Calculated properties

Crystal	Symmetry	Case	Method	Volume [Å³/atom]
BaMgIn3	I-4m2	-	mBEEF	29
Ga6P3AsSb2	P3m1	-	GAM	25
CsPbAlCl6	P312	-	GGA-PBEsol	34
Ca2Rh3As	R-3m	-	r2SCAN+D3(BJ)	17
ordered Zr0.5Ti0.5NiGe2	P4mm	at 20 GPa	LDA	13
HfNb2CN2	I4mm	-	r2SCAN+D3(BJ)+SOC	11
InGe	Fd-3m	-	GGA-PBEsol	22
Ga5PBi3Sb	Imm2	-	r²SCAN	29